DFT (r2SCAN) gives BaCoRuP2 (I-4m2) an imaginary dielectric function ε$_2$ (interband only) at 0.5 eV of 20, an imaginary dielectric function ε$_2$ (interband only) at 0.75 eV of 9.5, an imaginary dielectric function ε$_2$ (interband only) at 1 eV of 15, an imaginary dielectric function ε$_2$ (interband only) at 1.25 eV of 18, an imaginary dielectric function ε$_2$ (interband only) at 1.5 eV of 21 and an imaginary dielectric function ε$_2$ (interband only) at 2 eV of 13.